DFT results

We ran r2SCAN meta-GGA on an O atom (bonded to 1 In and 3 Zn; 3.17 Å from the defect) at an O vacancy holding one H (charge -1; as H on metal; the missing O was bonded to 2 Ga and 1 Zn; nearest metals Ga at 2.0 Å, Ga at 2.2 Å, In at 2.6 Å, Zn at 2.6 Å and Ga at 3.3 Å) in amorphous InGaZnO4 of low density (5.24 g/cm³) (remark: not checked against measurements; a learned potential made the glass; it may ionize in a larger cell; metals trap two of the electrons, and in HSE06 such forms are almost never as stable as charge +1; without the cell's charged background, about 0.2 eV higher per unit of positive charge; with the core hole its sign may differ) and found that its O 1s binding energy shift in the initial-state approximation, relative to the O mean in the pristine film is 0.38 eV and its O 1s BE shift (initial state only, same atom, defective minus pristine) is -0.14 eV. We ran DFT-LDA on tetragonal P42/nmc HfO$_{2}$ with Nd substituting 12.5% of the cation sites and charge-compensating vacancies on 3.12% of the O sites (zero stress, one Hf$_{28}$Nd$_{4}$O$_{62}$ special quasirandom structure (SQS)) (remark: the same calculation in r2SCAN+rVV10 missed its lab check; the polar phase is strongly distorted; the tetragonal cell is distorted, and is tetragonal only on average) and found that its ΔE vs. Pca2_1 is -20.8 meV per formula unit. We ran rev-vdW-DF2 on the reaction Al(N(CH3)2)Cl* → AlCl* + N(CH3)2* on Al/Co-terminated CoAl(110) (remark: this method missed its lab check) and found that its activation energy from the adsorbed reactant is 0.56 eV. We ran ωB97M-V//ωB97X-D3(BJ) on the gas-phase dissociation MoOCl(OEt)⁻ → MoO(OEt) + Cl⁻ (remark: not checked against measurements) and found that its fragmentation energy at 0 K is 2.36 eV. When Si antisite (Co site, 3.0 Å below the surface) in Co/Si-terminated CoSi(100) is calculated with RPBE on rescaled rev-vdW-DF2 geometries (remark: the same calculation in rev-vdW-DF2 missed its lab check on pure metals; the clean slab may be magnetic; metastable, as a structure with a displaced host atom lies lower), the substitution energy ΔE$_{sub}$ (Si source: solid Si, Co sink: bulk ferromagnetic Co) is 2.02 eV. When a polar o-phase (Pca21) HfO$_{2}$ (100) film with 6 layers of metal ions and vacuum on both sides (polar direction c, surface excess of 2 O per 25 Å² on each side, as peroxo species) is calculated with one-shot HSE06 on r²SCAN+rVV10 orbitals and geometries (remark: not checked against measurements; the k-mesh can miss a band edge), the electron affinity (EA) based on the bulk conduction band edge, averaged over the top and bottom surfaces is 3.65 eV. We ran r²SCAN + T-matrix and Boltzmann transport on Na substituting for Si (NaSi) in β-silicon nitride [P6$_{3}$/m, #176] (-3 charge state, 1 × 10²⁰ defects per cm³, excluding scattering by free carriers, isotropic average) (remark: this method missed its lab check on dopants that give free carriers; the defect's scattering is probably a little low; this method makes the pure crystal's conductivity far too high; a defect's relative effect may be much too large) and found that its relative lowering of the 300 K lattice thermal conductivity is 68 %. We ran PBE0-D3(BJ)//ωB97X-D3(BJ) on the gas-phase ion-pair formation e⁻ + Zn(NHMe) → Zn⁺ + NHMe⁻ + e⁻ (remark: not checked against measurements) and found that its thermochemical threshold at 0 K is 9.68 eV. We ran r²SCAN+rVV10 on cerium-doped tetragonal-phase HfO$_{2}$ (P42/nmc), doping level 12.5% of cation sites (on a (111) polar-phase template at -2% epitaxial strain, in its own energetically favored orientation, one Hf$_{28}$Ce$_{4}$O$_{64}$ quasirandom configuration) (remark: the tetragonal cell is distorted, and is tetragonal only on average) and found that its mean BEC of Ce is 5.39 e, its mean BEC of Hf is 5.20 e and its mean BEC of O is -2.61 e. When one impact of a neutral 5 eV Ar atom on graphite (0001) substrate (θ$_{i}$ = 60° from the normal, impact parameters b$_{1}$ = 1.74 Å and b$_{2}$ = 1.03 Å (both top-layer C), T$_{s}$ = 0 K) is calculated with RPBE molecular dynamics (remark: not checked against measurements; the slab relaxed to another structure in this functional; one trajectory, not a mean), the deepest penetration of the argon projectile beneath the uppermost slab atom (negative if it stays above that atom) is -2.30 Å and the greatest recoil energy of any of the slab's atoms is 0.14 eV. When perovskite-type BaTiO$_{3}$ ((001) film at +2% biaxial strain, space group Amm2, pseudocubic axes a ≤ b, single domain at 0 K and fixed strain) is calculated with r²SCAN+rVV10 with PBEsol's Born charges and ε∞ (remark: this method missed its lab check; the cell is polar, so this may be a frozen ferroelectric's response), the ⟨ε$_{s}$⟩ is 63.7, the static out-of-plane permittivity is 137, the static relative permittivity along the a axis is 27.1, the static dielectric constant along b is 27.1 and the static k value in the c direction is 137. When H$_{2}$* + O* → OH* + H* on Mo(111) is calculated with RPBE//rev-vdW-DF2 (remark: not checked against measurements), the reaction energy E$_{rxn}$, non-interacting separate adsorbates is -0.50 eV. We ran rev-vdW-DF2//r²SCAN+rVV10 on Hf(NMe2)4 adsorbed on hydroxylated rutile SnO2(110), with 4.7 terminal OH and 4.7 bridging OH per nm² (coverage 0.78 per nm², intact) (remark: not checked against measurements; the gap nearly closes, so it's sensitive to the cell and method; depends on the slab's thickness; at best metastable, as a reacted form is lower in r2SCAN+rVV10) and found that its adsorption energy, negative when adsorption is favourable is -1.05 eV. When Ge substituting for Ti (GeTi) in anatase titanium dioxide (most stable configuration of each charge state) is calculated with HSE06 hybrid DFT (remark: not checked against measurements), the hydrostatic strain-induced shift in formation energy for charge state q = 0 at ΔV/V = -1.5% is -44 meV, the hydrostatic strain-induced shift in formation energy for charge state q = 0 at ΔV/V = +1.5% is 41 meV, the change in defect formation energy at -2% biaxial strain in the (001) plane for charge state 0 is -81 meV, the change in defect formation energy at +2% biaxial strain in the (001) plane for charge state 0 is 63 meV, the E$_{form}$(ε = -1%) − E$_{form}$(ε = 0), uniaxial σ ∥ [100], q = 0, lowest-energy orientation is -15 meV and the E$_{form}$(ε = +1%) − E$_{form}$(ε = 0), uniaxial σ ∥ [100], q = 0, lowest-energy orientation is 14 meV. When Co on Si's site in diamond cubic Si [Fd-3m] (charge 0, spin 1/2, about C3v symmetry, nucleus: Si with 4 Si at 2.35 to 2.36 Å, 5.91 Å from the atom with the most spin, mean of 3 alike) is calculated with r²SCAN on HSE06 geometries (remark: not fully relaxed; may be spin-contaminated; the isotropic part lacks core polarization), the isotropic part of the ²⁹Si hyperfine tensor is -17.1 MHz and the A$_{dip}$(²⁹Si) (A∥ = A$_{iso}$ + 2A_dip) is -2.47 MHz. We ran transition-state theory on optB88-vdW//r²SCAN+rVV10 on the reaction aniline → C6H6N* + H* (by C-H scission, with the H going to the surface's O) on O-precovered W(110) (θ = 0.5 ML, threefold hollows, 2×1 structure) (10 Pa gas pressure, 1.13 nm² cell) (remark: r2SCAN+rVV10 missed its lab check on sticking probabilities; the product can fall back, so it assumes a further step that takes 1 s; with estimated vibrations) and found that its log10 of the site-normalised net rate (s⁻¹) at 150 °C, parallel reactions not considered is -12.2, its log10 of the site-normalised net rate (s⁻¹) at 250 °C, parallel reactions not considered is -12.1, its log10 of the site-normalised net rate (s⁻¹) at 350 °C, parallel reactions not considered is -12.5 and its log10 of the site-normalised net rate (s⁻¹) at 450 °C, parallel reactions not considered is -12.8.